Computed values

Calculations on MoCo₂Zn [P4/mmm] with r2SCAN yield a magnitude of e²qQ/h at the Co site of 2.66 MHz, a frequency of the uppermost Co NQR line of 0.571 MHz, a zz component of the Zn electric-field-gradient tensor in its principal axis system of -0.57 ×10²¹ V/m², an asymmetry parameter of the electric field gradient at Zn of 0.00, a magnitude of e²qQ/h at the Zn site of 1.69 MHz and a frequency of the uppermost Zn NQR line of 0.508 MHz.